Within r²SCAN, L11 CuPt [R3̄m, #166] is found to have a bulk modulus K of 219 GPa.
Within PET-OMat-S (machine-learned potential), Co₄Mo₂NbTa [P4̄m2, #115] ((001)-plane biaxial strain: +1.5%) is found to have a volume per atom of 13.8 A^3/atom.